Calculations on substitutional Hf on the Ti site in RuVTi (space group I4mm) (1 in every 9 substituted) with r2SCAN+SOC yield a substitutional energy of 0.48 eV.

With DFT-LDA, we obtain for substitutional Hg on the Cd site in ordered Cd₀.₅Zn₀.₅S₀.₂₅Se₀.₇₅ (space group Amm2) (1 in every 8 substituted) (remark: doubtful: it includes the strain energy of another functional's geometry) a substitutional energy of 0.70 eV.

With PET-OMAD-S (machine-learned potential), we obtain for In substituting for Cd in Ag2CdSnSe4 (space group Pm) (1 in 4) a substitutional energy of -0.43 eV.

With rev-vdW-DF2, we obtain for W substituting for Mo in CaMo2O4 (space group Imma) (1 in 8) (remark: doubtful: it includes the strain energy of another functional's geometry) a substitutional energy of 0.55 eV.

With r2SCAN-L, we obtain for substitutional Mg on the Zn site in ZnBa₂Si₃ (space group Fmmm) (1 in every 4 substituted) (remark: doubtful: it includes the strain energy of another functional's geometry) a substitutional energy of 0.52 eV.

With HSE06 hybrid DFT, we obtain for substitutional Ge on the Au site in A15 AuNb₃ (1 in every 8 substituted) a substitutional energy of -1.60 eV.

With r2SCAN+rVV10, we obtain for substitutional Au on the Ag site in ordered Ba₀.₅Ca₀.₅AgAs (space group P3̄m1) (1 in every 8 substituted) (remark: doubtful: it includes the strain energy of another functional's geometry) a substitutional energy of -0.32 eV.

With PET-MAD-S 1.6 (machine-learned potential), we obtain for P substituting for As (next to 4 In) in In7GaAs8 (space group I-4m2) (1 in 16) a substitutional energy of -0.02 eV.

Calculations on P substituting for O (site 3 of 3) in SrTeO3 (space group P21/c) (1 in 24) with BEEF-vdW (remark: doubtful: it includes the strain energy of another functional's geometry) yield a substitutional energy of 4.95 eV.

Calculations on substitutional Cl on the Se site in Ag₂BaSiSe₂Te₂ (space group C2) (1 in every 8 substituted) with MACE-MPA-0+D3(BJ) (machine-learned potential) yield a substitutional energy of -0.44 eV.

With PET-OMat-S (machine-learned potential), we obtain for substitutional Co on the Zn site in SnZnMg (space group Cmc2₁) (1 in every 8 substituted) a substitutional energy of -0.04 eV.

Calculations on substitutional Se on the O site (site 3 of 3) in BiY₃O₃ (space group P1̄) (1 in every 12 substituted) with GGA-PBEsol yield a substitutional energy of 3.61 eV.